{"compound": "BaTe(100) [Fm-3m]/BaSe3(001) [P-42_1m]", "method": "r2SCAN+rVV10", "work of separation [J/m²]": 0.324, "shortest distance across [Å]": 3.27, "interface dipole [eV]": -0.334}
{"compound": "Cmcm CrB(111) on Pnma BaCu2S2(100), fit 2", "method": "r2SCAN+rVV10", "remark": "this method failed a lab check: work of separation", "work of separation [J/m²]": 2.01}
{"compound": "InGaP2(001) [P-4m2] [zincblende (100)]/AgCuS(110) [Cmcm], lattice match 2", "method": "r2SCAN+rVV10", "work of separation [J/m²]": 1.26, "shortest distance across [Å]": 2.32, "interface dipole [eV]": -0.0629}
{"compound": "ScAl3(110) [Pm-3m]/CaMg2N2(10-11) [P-3m1]", "method": "r2SCAN+rVV10", "remark": "this method failed a lab check: work of separation", "work of separation [J/m²]": 1.21}
{"compound": "PbCl2(001) [Pnma]/In6S7(001) [P2_1/m]", "method": "r2SCAN+rVV10", "work of separation [J/m²]": 0.266, "shortest distance across [Å]": 2.79, "interface dipole [eV]": -0.296}
{"compound": "CaSc2O4(100) [Pnma]/MoTe2(0001) [P6_3/mmc]", "method": "r2SCAN+rVV10", "work of separation [J/m²]": 0.371, "shortest distance across [Å]": 3.16, "interface dipole [eV]": -0.177}
{"compound": "YCo5(11-21) [P6/mmm]/AlTaO4(010) [Pbcn]", "method": "r2SCAN+rVV10", "remark": "this method failed a lab check: work of separation", "work of separation [J/m²]": 1.79}
{"compound": "LaBi(100) [Fm-3m]/Ag2SiS3(001) [P2_1/c]", "method": "r2SCAN+rVV10", "remark": "this method failed a lab check: work of separation", "work of separation [J/m²]": 1.03}
{"compound": "Cs2P3(001) [Fmmm]/CaO(100) [Fm-3m]", "method": "r2SCAN+rVV10", "work of separation [J/m²]": 0.166, "shortest distance across [Å]": 3.40, "interface dipole [eV]": -0.328}
{"compound": "P63/mmc Tm(10-10) on Pm-3m BaNbO3(100)", "method": "r2SCAN+rVV10", "work of separation [J/m²]": 2.35, "shortest distance across [Å]": 2.29, "contact potential [eV]": 1.18}
{"compound": "Im-3m Li(110) on P63/mmc Ru2B3(10-10)", "method": "r2SCAN+rVV10", "work of separation [J/m²]": 2.70, "shortest distance across [Å]": 2.24, "contact potential [eV]": -1.84}
{"compound": "Fm-3m Al(111) on P63/mcm Mn5Ge3(0001), fit 2", "method": "r2SCAN+rVV10", "work of separation [J/m²]": 2.10, "shortest distance across [Å]": 2.43, "contact potential [eV]": 0.379}
{"compound": "NaLuS2(0001) [R-3m]/TiO2(110) [P4_2/mnm]", "method": "r2SCAN+rVV10", "work of separation [J/m²]": 0.531, "shortest distance across [Å]": 2.21, "interface dipole [eV]": -2.10}
{"compound": "Fm-3m Ir(110) on Fm-3m Na2S(110), fit 2", "method": "r2SCAN+rVV10", "remark": "this method failed a lab check: work of separation", "work of separation [J/m²]": 1.66}
{"compound": "YSi2(10-11) [P6/mmm]/MoC(10-11) [P-6m2]", "method": "r2SCAN+rVV10", "work of separation [J/m²]": 3.12, "shortest distance across [Å]": 1.93, "contact potential [eV]": 0.0723}
{"compound": "IrP3(110) [Im-3]/CuInS2(110) [I-42d]", "method": "r2SCAN+rVV10", "work of separation [J/m²]": 1.61, "shortest distance across [Å]": 2.26, "interface dipole [eV]": -0.659}
{"compound": "NaInSe2(10-14) [R-3m]/InGaAs2(100) [P-4m2] [zincblende (110)]", "method": "r2SCAN+rVV10", "work of separation [J/m²]": 0.563, "shortest distance across [Å]": 2.70, "interface dipole [eV]": -0.836}
{"compound": "AgInO2(01-12) [R-3m]/HgCdTe2(001) [P-4m2] [zincblende (100)]", "method": "r2SCAN+rVV10", "work of separation [J/m²]": 0.560, "shortest distance across [Å]": 2.41, "interface dipole [eV]": 0.157}
{"compound": "C2/c MgGeO3(11-1) on Pmn21 Cu2MgSiSe4(010)", "method": "r2SCAN+rVV10", "work of separation [J/m²]": 0.571, "shortest distance across [Å]": 2.18, "interface dipole [eV]": -0.374}
{"compound": "Na(110) [Im-3m]/WP2(010) [Cmc2_1]", "method": "r2SCAN+rVV10", "work of separation [J/m²]": 1.26, "shortest distance across [Å]": 2.77, "contact potential [eV]": -2.15}
{"compound": "WS2(0001) [P6_3/mmc]/WSe2(0001) [P6_3/mmc]", "method": "r2SCAN+rVV10", "work of separation [J/m²]": 0.381, "shortest distance across [Å]": 3.62, "interface dipole [eV]": 0.135}
{"compound": "Cmcm ZrGe2(010) on R-3m PtCoO2(0001), fit 2", "method": "r2SCAN+rVV10", "work of separation [J/m²]": 5.31, "shortest distance across [Å]": 2.35, "contact potential [eV]": -0.0600}
{"compound": "CuAlS2(101) [I-42d]/GaAs(110) [F-43m]", "method": "r2SCAN+rVV10", "work of separation [J/m²]": 0.765, "shortest distance across [Å]": 2.29, "interface dipole [eV]": 0.258}
{"compound": "Ru(0001) on ZrO2(−111) (baddeleyite structure)", "method": "r2SCAN+rVV10", "remark": "this method failed a lab check: a work of adhesion's change between two substrates", "work of separation [J/m²]": 1.57, "work of adhesion (at most twice the metal's surface energy) [J/m²]": 1.57, "contact angle [degrees]": 121}